First-principles data

When Pb substituting for Al in BaZn3Al4 in P4/mmm (1 in 16) is calculated with optB88-vdW (remark: doubtful: it includes the strain energy of another functional's geometry), the ΔE_sub is 0.60 eV.
When CaHgSn in P63mc is calculated with MACE-MPA-0 (machine-learned potential), the formation energy is -0.52 eV atom⁻¹.
We ran DFT-HSE06 on Zn2V3MnO8 in C2/m and found that its average DOS within approximately ±0.4 eV of the Fermi level is 0.007 states/eV per atom and its maximum local spin moment is 3.567 Bohr magnetons.
We ran DFT-r2SCAN on tetragonal V2Pt intermetallic in No. 139 and found that its unit-cell edge length a is 2.654 Å, its lattice parameter c is 11.89 Å, its calculated density is 11.78 g/cm³, its average nearest-neighbor distance ⟨dNN⟩ is 2.654 Å and its shortest interatomic distance is 2.654 Å.
We ran SOGGA on monoclinic yttrium niobium oxide (Y5Nb2O12) in No. 12 (remark: doubtful: it includes the strain energy of another functional's geometry) and found that its formation energy is -3.35 eV atom⁻¹.
When W_Mo in D019 MoCo3 (sublattice concentration 1/6) is calculated with SevenNet-l3i5 (machine-learned potential), the ΔE_sub is -0.15 eV.
When the (010) face of monoclinic strontium antimonide (SrSb2) in No. 11 (8.7 Å thick film) is calculated with DFT-r2SCAN, the surface energy σ is 0.50 J m⁻².
When the (110) face of cubic VMnFeGa intermetallic in No. 216 (4.0 Å thick film) is calculated with DFT-PBEsol (remark: doubtful), the net magnetization is 0.59 μB/atom.
We ran DFT-HSE06 on Li_Pd in tetragonal SrPd2GeP in No. 107 (sublattice concentration 1/10) and found that its average DOS within approximately ±0.4 eV of the Fermi level is 0.323 states/eV per atom.
We ran DFT-r2SCAN on orthorhombic Sc2Pt4SiGe in No. 38 and found that its average distance between Ge and its 9 nearest neighbours is 2.641 Å.
We ran DFT-HSE06 on the (110) face of orthorhombic La2Rh2Ga intermetallic in No. 64 (5.1 Å thick film) (remark: doubtful: it includes the strain energy of another functional's geometry) and found that its surface energy σ is 1.06 J m⁻².
We ran DFT-r2SCAN on the (100) surface of ScSeS in P21 (3.7 Å film) (remark: doubtful: the cell's symmetry or starting geometry may have kept it from a lower structure) and found that its E_vac − EF is 4.63 eV.
We ran TM on In substituting for Ga (site 4 of 6) in Ga2PSb in P1 (1 in 12) (remark: doubtful: it includes the strain energy of another functional's geometry) and found that its ΔE_sub is 0.41 eV.
When the (110) face of orthorhombic silver indium hafnium sulfide (AgInHfS3) in No. 63 (10.5 Å thick film) is calculated with DFT-HSE06, the calculated direct band gap is 1.491 eV.
When the (10-10) face of hexagonal LaIr intermetallic in No. 194 (7.7 Å thick film) is calculated with DFT-HSE06, the average DOS within approximately ±0.2 eV of the Fermi level is 0.341 states/eV per atom.
We ran rMS-RPBEl on the (010) surface of MnIr5 in Cmmm (22.7 Å film) and found that its net magnetization is 0.35 μB/atom.
We ran DFT-PBEsol on Cl substituting for S in CoAsS in Pmn21 (1 in 8) and found that its ΔE_sub is 1.05 eV.
We ran DFT-r2SCAN on I_Te (6-fold site) in pilsenite (Bi4Te3) (sublattice concentration 1/12) and found that its unit-cell edge length a is 4.506 Å, its lattice parameter c is 43.26 Å, its average distance from the impurity site to the 6 nearest atoms is 3.406 Å and its lattice volume change on a per-atom basis is 0.768 %.
When the (001) face of orthorhombic Mg3Pd3Ga2 intermetallic in No. 63 (19.6 Å thick film) is calculated with HSE03, the average DOS within approximately ±0.2 eV of the Fermi level is 0.295 states/eV per atom.
We ran DFT-r2SCAN on AlB2N3 in P63mc and found that its unit-cell edge length a is 2.747 Å and its lattice parameter c is 13.59 Å.
We ran r²SCAN+rVV10+SOC on the (100) surface of Pt2Cu5Ge in Pbam (13.1 Å film) and found that its E_vac − EF is 4.72 eV.
We ran DFT-HSE06 on the (001) face of orthorhombic zirconium cobalt germanide (Zr3CoGe2) in No. 62 (10.4 Å thick film) and found that its E_vac − EF is 4.09 eV.
We ran DFT-r2SCAN on the (100) surface of ZrMn2P2 in I4/mmm (7.6 Å film) (remark: doubtful) and found that its calculated band gap Eg is 0.00 eV.
When a neutral Al vacancy (site 2 of 2) in ZnAl4O7 in C2/c (48-atom cell, from the pure elements) is calculated with TM (remark: doubtful: it includes the strain energy of another functional's geometry), the defect formation enthalpy ΔHf is 12.22 eV.